Task: estimate the DFT-LDA result for the (100) surface of CdZn2S3 (I-4m2) (5.9 Å film).
Answer: surface energy 0.7 J/m2

Task: estimate the GGA-PBE result for monoclinic ordered GeS0.5Se0.25Te0.25 (Pm).
Answer: electron effective mass 0.32 m_0

Task: estimate the PBE+D3(BJ) result for a sheet of TaWMoS6 (Cm) (2 layers).
Answer: D(E) averaged from about 0.2 eV below to about 0.2 eV above E_F 0.364 states/eV per atom

Task: estimate the DFT-LDA result for a Cl atom occupying an O lattice site (site 1 of 8) in monoclinic ordered Hf0.5Zr0.25Ti0.25O2 (Pm) (1 of 16 replaced) (remark: doubtful: it includes the strain energy of another functional's geometry).
Answer: ΔE_sub 4.0 eV